LAK on r2SCAN geometries run on amorphous indium zinc oxide with an atomic In:Zn ratio of 1:5, O atom (bonded to 1 In and 3 Zn; 2.60 Å from the defect) at an O vacancy holding two H (charge +2; as one H on metal and a hydroxyl; the missing O was bonded to 3 In; nearest metals In at 2.1 Å, In at 2.2 Å, In at 2.9 Å, Zn at 3.5 Å and In at 3.6 Å) (remark: such values missed their lab check; a learned potential made the glass; the sign means little, as η is near 1) finished: ¹⁷O quadrupole coupling constant (C_Q) = -2.23 MHz
rev-vdW-DF2 run on CH₃CH(CH₃)OH(ad) → CH₃CH(CH₃)O(ad) + H(ad) on EtCp/Ru(0001) (EtCp precoverage 1.9 × 10¹⁴ cm⁻²), 1.59 nm² cell (remark: this method missed its lab check on clean surfaces' barriers; the clean surface's cell may differ in width) finished: change in transition-state energy from the clean surface, with both energies relative to the gas = -0.08 eV
r2SCAN+rVV10 run on single Mo adatom on clean InP(110) (remark: functionals disagree on its spin) finished: shortest distance to an P atom at the transition state of the lowest-barrier hop = 2.44 Å, Δz from the clean surface's topmost atom, at the saddle point of the hop with the lowest activation energy = -0.11 Å, atoms-in-molecules (AIM) charge at the saddle point of the minimum-barrier hop = 0.58 e, size of the adatom's Hirshfeld spin moment at the activated state of the easiest hop = 3.32 μB
PBEsol run on rutile TiO2 with 1 Al for Ti and 1 F for O in 8 formula units, lowest arrangement found, (001) film at -2% biaxial strain, space group Cm, the ideal rutile cell's axes a ≤ b, single domain at 0 K and fixed strain (remark: the same calculation in r2SCAN+rVV10 missed its lab check; undoped rutile TiO2 comes out much too soft) finished: average static dielectric constant = 102, static out-of-plane permittivity = 129, static dielectric constant along a = 88.0, b-axis static k value = 88.0, static relative permittivity along the c axis = 129
DD-PBE0 on r2SCAN geometries run on Mg interstitial in a-Si₃N₄, charge 0, mean over cells' lowest sites (remark: not checked against measurements; a learned potential made the glass; the guest binds to a flaw of the glass in some cells) finished: incorporation energy relative to an isolated Mg atom = -2.57 eV
LDA run on HfO₂ in space group Pca2₁ (No. 29), (011) film at +3% biaxial strain (remark: not checked against measurements) finished: average low-frequency dielectric constant at constant strain = 24.5, static dielectric constant perpendicular to the film plane at constant strain = 24.1, mean optical dielectric constant = 5.14, εa at fixed strain (static, long axis) = 21.4, constant-strain static dielectric constant, b-axis component = 26.5, clamped static relative permittivity along the polar axis c = 25.6
r2SCAN run on amorphous InGaZnO4 of low density (5.53 g/cm³), O atom (bonded to 1 In, 1 Ga and 1 Zn; to 2 In, 1 Ga and 1 Zn without the defect; 2.95 Å from the defect) at an O vacancy (charge +2; the missing O was bonded to 1 In and 2 Ga; nearest metals In at 2.3 Å, Ga at 2.5 Å, Zn at 2.9 Å, Ga at 3.1 Å and Ga at 3.5 Å) (remark: not checked against measurements; a learned potential made the glass; without the cell's charged background, about 0.2 eV higher per unit of positive charge; with the core hole its sign may differ) finished: initial-state chemical shift of the O 1s binding energy from its mean in the defect-free film = 0.23 eV, defect-induced initial-state shift in the O 1s binding energy of the same atom = -0.11 eV
HSE06 run on Mo_Hf point defect in suspended monolayer 1T-HfS₂ (remark: the defect holds the carrier little better than the perfect sheet does; such values missed their lab check) finished: (2+/+) thermodynamic transition level above the valence band edge = -0.16 eV, (2+/+) thermodynamic transition level below the conduction band edge = 2.34 eV, charge-state transition energy E(+2/+1) on the absolute vacuum scale = -7.22 eV
RPBE//rev-vdW-DF2 run on the reaction Al(Me-amd)* → Al* + Me-amd* on Al-terminated θ-CuAl2(001) precovered with 8.2 N per nm², 1.46 nm² cell, Me-amd: N,N'-dimethylacetamidinate (remark: the surface itself rearranges; the saddle has no imaginary mode on a rigid slab; the search may have missed a lower arrangement of the layer; may include a further rebuilding of the surface; the barrier may be too low, as DFT didn't follow the whole path; DFT didn't follow the whole path) finished: reaction barrier measured from the adsorbed reactant = 1.86 eV
r2SCAN-D4//ωB97X-D3(BJ) run on the gas-phase dissociative electron attachment e⁻ + BCl2(NCO) → BCl2 + NCO⁻ (remark: not checked against measurements) finished: 0 K thermochemical limit for the reaction = 2.10 eV
transition-state theory on rev-vdW-DF2//r2SCAN+rVV10 run on amorphous SiO2 with 4.1 OH per nm², etch step (*O)3Si(OH) + HF(g) + NH3(g) → (*O)3SiF + H2O(g) + NH3(g) (HF replacing OH, with NH3 as the proton's relay), at a site where one Si atom starts bonded to O at 1.60, O at 1.63, O at 1.64, O at 1.64 Å, 1.45 nm² cell (remark: r2SCAN+rVV10 missed its lab check on barriers; a higher saddle may lie on the way; one patch of a glass that a learned potential made; one site of one small amorphous model; the products lie above the transition state; the surface is metastable, as it has a lower form) finished: common logarithm of the elementary-step rate constant in s⁻¹ at 25 °C, referenced to the adsorbed state = -4.1, common logarithm of the elementary-step rate constant in s⁻¹ at 250 °C, referenced to the adsorbed state = 3.0, common logarithm of the elementary-step rate constant in s⁻¹ at 600 °C, referenced to the adsorbed state = 6.9
r2SCAN+rVV10 run on clean (110) facet of W, HfCl4 adsorbed on a full inhibitor layer of 1-hexyne (bound by BuCCH → C6H9* + ½ H2; 5.4 per nm²), 1.48 nm² cell finished: nearest-neighbor distance from the molecule's Hf to inhibitor H = 2.94 Å, z(Hf, precursor) − z(top heavy atom, undisturbed layer) = 2.5 Å, net Bader charge of the adsorbed molecule = 0.01 e
optB88-vdW//rev-vdW-DF2 run on NC(O)O on the (111) surface of copper (remark: the same calculation in rev-vdW-DF2 missed its lab check) finished: formation energy ΔEf with respect to gaseous NH₃, CH₄, H₂O and H₂ = 3.53 eV
ωB97X-D3(BJ) run on gas-phase formation of RhCl(CO)₄ and H₂ from RhH(CO)₄ and HCl by protonolysis finished: S(products) − S(reactants) at 298 K and 1 bar = -20.4 J/(mol K), vibrational zero-point term in ΔrH = -9.6 kJ/mol
scalar-relativistic r2SCAN run on isolated neutral Co–I diatomic system, lowest electronic state found, classical scattering by the repulsive part of the potential, I striking Co at rest, by laboratory energy (remark: not checked against measurements) finished: Sn(E = 315 eV) = 597 eV Å², Sn(E = 946 eV) = 1140 eV Å², Sn(E = 3153 eV) = 2080 eV Å², Sn(E = 9460 eV) = 3300 eV Å²
rev-vdW-DF2 with HSE06 band edges run on monoclinic ordered Hf₀.₅Zr₀.₅O₂ in P2₁, Au_Zr, an ordered alloy, with the pure elements as reservoirs (remark: not checked against measurements) finished: E_form (EF at midgap) = 10.71 eV, ground-state defect charge for EF − EV = Eg/2 = -1 e